{"compound": "β-ZrF4(100) surface", "system": "reaction Zr* + F* + HBr(g) → ZrBr* + HF(g) at a top Zr atom (originally bonded to 6 F), 1.54 nm² supercell", "method": "HSE06-D3(BJ)//r2SCAN+rVV10", "remark": "not checked against measurements", "energy of reaction for ligand uptake [eV]": 0.14}
{"compound": "clean amorphous HfO2 surface", "system": "reaction Hf(CH3COO)2* + CH3COOH(g) → Hf(CH3COO)3* + H* (on O) at a top Hf atom (originally bonded to 5 O), 1.19 nm² supercell", "method": "rev-vdW-DF2//r2SCAN+rVV10", "remark": "not checked against measurements; a state may be metastable; one patch of a glass that a learned potential made", "energy of reaction for ligand uptake [eV]": -0.88}
{"compound": "(01-12) InF3", "system": "reaction In(OCH3)* + F* + CH3OH(g) → In(OCH3)2* + HF(g) at a top In atom (originally bonded to 6 F), 1.17 nm² supercell", "method": "rev-vdW-DF2//r2SCAN+rVV10", "remark": "not checked against measurements", "energy of reaction for ligand uptake [eV]": 0.16}
{"compound": "ScF3(100) at its sixfold site", "system": "reaction Sc(CH3)2* + F* + Al(CH3)3(g) → Sc(CH3)3* + AlF(CH3)2(g) at a top Sc atom (originally bonded to 6 F), 1.62 nm² cell", "method": "RPBE//r2SCAN+rVV10", "remark": "not checked against measurements", "energy of reaction for ligand uptake [eV]": 1.23}
{"compound": "surface-fluorinated bixbyite In2O3(111) (F coverage: 3.4 atoms/nm²)", "system": "reaction In(hfac)2* + F* + Hhfac(g) → In(hfac)3* + HF(g) at a top In atom (originally bonded to 3 O and 3 F), 1.78 nm² supercell", "method": "RPBE//r2SCAN+rVV10", "remark": "not checked against measurements; a state may be metastable", "energy of reaction for ligand uptake [eV]": 0.96}
{"compound": "(110) MgF2", "system": "reaction Mg* + F* + Sn(acac)2(g) → Mg(acac)* + SnF(acac)(g) at a top Mg atom (originally bonded to 5 F), 1.58 nm² supercell", "method": "r2SCAN+rVV10", "remark": "not checked against measurements", "energy of reaction for ligand uptake [eV]": -0.57}
{"compound": "β-ZrF4(100) with one extra ZrF4 unit", "system": "reaction Zr(CH3)3* + F* + CH4(g) → Zr(CH3)4* + HF(g) at the added Zr atom (originally bonded to 6 F), 1.54 nm² supercell", "method": "r2SCAN+rVV10", "remark": "not checked against measurements", "energy of reaction for ligand uptake [eV]": 2.94}
{"compound": "HfF4(100) carrying one additional HfF4 formula unit", "system": "reaction Hf* + F* + SiBr4(g) → HfBr* + SiFBr3(g) at the added Hf atom (originally bonded to 6 F), 1.52 nm² supercell", "method": "rev-vdW-DF2//r2SCAN+rVV10", "remark": "not checked against measurements", "energy of reaction for ligand uptake [eV]": -0.18}